First-principles data

- one adsorbed Sb atom on the bare (10-10) surface of GaN: PBEsol (remark: the same calculation in r2SCAN+rVV10 missed its lab check on barriers) adatom migration barrier for hopping in the most favorable direction 0.737 eV, adatom migration barrier for hopping in the second most favourable direction 1.593 eV